Calculated properties

Q: What does DFT-PBEsol give for the Cd_Ag defect in AgTi₃ (P4/nmm, tetragonal) (1 in 8)?
A: The DOS near EF (about ±0.4 eV) is 1.142 states/eV per atom.

Q: What does DFT-PBEsol give for the W_Zr defect in Zr₂Y₃N₄ (P3̄m1, trigonal) (1 in 8)?
A: The DOS near EF (about ±0.4 eV) is 0.389 states/eV per atom.

Task: estimate the DFT-PBEsol result for the neutral Bᵢ defect in Al₃Cu₂RhZr₃ (P31m, trigonal) (27-atom cell).
Answer: DOS near EF (about ±0.4 eV) 0.650 states/eV per atom

Task: estimate the DFT-r2SCAN result for GaCo₇ (Fm3̄m, cubic).
Answer: DOS near EF (about ±0.4 eV) 0.781 states/eV per atom, degree of spin polarisation around EF -64.59 % and largest local magnetic moment (spin contribution) 1.918 μ_B

Q: What does r2SCAN+SOC give for the Cd_Al defect (site 2 of 4) in Al₈Hf₃Sc (Cm, monoclinic) (1 in 24)?
A: The DOS near EF (about ±0.4 eV) is 0.344 states/eV per atom.

Q: What does DFT-PBEsol give for the Cu_Rh defect in PtRh₂Mg (P4/mmm, tetragonal) (1 in 16)?
A: The DOS near EF (about ±0.4 eV) is 0.870 states/eV per atom.

Task: estimate the optB88-vdW result for Pt₂ScSi₂ (P4/nmm, tetragonal).
Answer: DOS near EF (about ±0.4 eV) 0.475 states/eV per atom

Task: estimate the DFT-r2SCAN result for the neutral Co_Si defect in Co₄SiGe (Pmc2₁, orthorhombic) (24-atom cell).
Answer: DOS near EF (about ±0.4 eV) 0.719 states/eV per atom, degree of spin polarisation around EF -45.12 %, M_tot per cell 17.66 μ_B and largest local magnetic moment (spin contribution) 2.073 μ_B

Q: What does DFT-PBEsol give for AlGa₅N₂As₄ (Cm, monoclinic)?
A: The DOS near EF (about ±0.4 eV) is 0.043 states/eV per atom.

Q: What does DFT-HSE06 give for the neutral Va_N defect (site 4 of 6) in Ti₂HfCr₃N₆ (P3m1, trigonal) (48-atom cell)?
A: The DOS near EF (about ±0.4 eV) is 0.213 states/eV per atom, the degree of spin polarisation around EF is -10.02 %, the M_tot per cell is 31.78 μ_B and the largest local magnetic moment (spin contribution) is 2.832 μ_B.

Task: estimate the DFT (LDA) result for PtSeTe (P3̄m1, trigonal).
Answer: DOS near EF (about ±0.4 eV) 0.355 states/eV per atom

Task: estimate the DFT-PBEsol result for Be substituting for Si in Ta2Si (I4/mcm) (25% Be).
Answer: DOS near EF (about ±0.4 eV) 0.511 states/eV per atom

Q: What does DFT-PBEsol give for the neutral Ruᵢ defect in RuKFr₂F₆ (Fm3̄m, cubic) (30-atom cell)?
A: The DOS near EF (about ±0.4 eV) is 0.505 states/eV per atom, the degree of spin polarisation around EF is -61.34 %, the M_tot per cell is 5 μ_B and the largest local magnetic moment (spin contribution) is 2.145 μ_B.

Task: estimate the DFT-r2SCAN result for the Sn_Bi defect in BiAgSTe (P4/nmm, tetragonal) (1 in 8).
Answer: DOS near EF (about ±0.4 eV) 0.379 states/eV per atom

Q: What does optB88-vdW give for the neutral Rh_Zn defect in ZnRh₃Ca₂ (R3̄m, rhombohedral) (24-atom cell)?
A: The DOS near EF (about ±0.4 eV) is 0.766 states/eV per atom.

Task: estimate the r2SCAN+rVV10 result for the Al_Si defect (next to 3 Ge, 3 Mo, 2 Si and 2 Ta) in Mo₃TaGe₄Si₄ (Pm, monoclinic) (1 in 8).
Answer: DOS near EF (about ±0.4 eV) 0.282 states/eV per atom

Task: estimate the GAM result for Pd substituting for Ru in Ru2Al3 (I4/mmm) (1 in 18).
Answer: DOS near EF (about ±0.4 eV) 0.327 states/eV per atom

Q: What does rMS-RPBEl give for Ir₃Co₅Mo₈ (Fmm2, orthorhombic)?
A: The DOS near EF (about ±0.4 eV) is 0.863 states/eV per atom.

Task: estimate the DFT-HSE06 result for a neutral Al vacancy in Hf2Cr3Al (R-3m) (24-atom cell).
Answer: DOS near EF (about ±0.4 eV) 0.843 states/eV per atom

Q: What does r2SCAN+SOC give for the In_Al defect in Al₂Cu₃Ti (P6₃/mmc, hexagonal) (1 in 12)?
A: The DOS near EF (about ±0.4 eV) is 0.445 states/eV per atom.

Task: estimate the DFT-HSE06 result for the Al_Si defect (site 4 of 5) in Si₅CGe₄ (Cm, monoclinic) (1 in 20).
Answer: DOS near EF (about ±0.4 eV) 0.088 states/eV per atom

Task: estimate the DFT-HSE06 result for ScSe (P-6m2).
Answer: DOS near EF (about ±0.4 eV) 0.881 states/eV per atom

Q: What does DFT-r2SCAN give for Pt (Fm-3m)?
A: The DOS near EF (about ±0.4 eV) is 1.505 states/eV per atom.

Q: What does DFT-HSE06 give for Hg substituting for Au in Zr2PdAu (P4/mmm) (1 in 8)?
A: The DOS near EF (about ±0.4 eV) is 0.831 states/eV per atom.

Task: estimate the r2SCAN+SOC result for the neutral Va_Au defect (site 3 of 3) in ZnAu₃Sc₂Mg₂ (P4̄m2, tetragonal) (32-atom cell).
Answer: DOS near EF (about ±0.4 eV) 0.493 states/eV per atom

Task: estimate the DFT-r2SCAN result for the neutral Va_Sn defect in SnRh₂Ti (I4/mmm, tetragonal) (32-atom cell) (remark: doubtful: the average over energy may be far from the value at the Fermi level itself, and can even change the other way).
Answer: DOS near EF (about ±0.4 eV) 0.413 states/eV per atom

Task: estimate the DFT-r2SCAN result for the neutral Va_Zn defect in ZnPt₉V₂ (P4/mmm, tetragonal) (48-atom cell).
Answer: DOS near EF (about ±0.4 eV) 0.813 states/eV per atom, degree of spin polarisation around EF 33.33 %, M_tot per cell 6.777 μ_B and largest local magnetic moment (spin contribution) 1.355 μ_B

Q: What does HISS give for the neutral Cᵢ defect in Zn₈Ag₄La (C2/m, monoclinic) (26-atom cell)?
A: The DOS near EF (about ±0.4 eV) is 0.337 states/eV per atom.

Q: What does DFT-r2SCAN give for MgPt5Ga (P4/mmm)?
A: The DOS near EF (about ±0.4 eV) is 0.703 states/eV per atom.

Q: What does DFT-r2SCAN give for the Ca_Ti defect (site 5 of 6) in Ti₅O₉ (P1̄, triclinic) (1 in 10)?
A: The DOS near EF (about ±0.4 eV) is 0.308 states/eV per atom, the degree of spin polarisation around EF is 38.74 %, the M_tot per cell is 1.947 μ_B and the largest local magnetic moment (spin contribution) is 0.523 μ_B.

Q: What does DFT-r2SCAN give for the Au_Ru defect (next to 8 Al, 2 Co, 1 Ni and 3 Ru) in Al₆Ni₂CoRu₃ (Amm2, orthorhombic) (1 in 6)?
A: The DOS near EF (about ±0.4 eV) is 0.344 states/eV per atom.

Q: What does DFT (LDA) give for the neutral Va_N defect (next to 4 Ga) in Ga₃BN₂P₂ (P3m1, trigonal) (32-atom cell)?
A: The DOS near EF (about ±0.4 eV) is 0.112 states/eV per atom.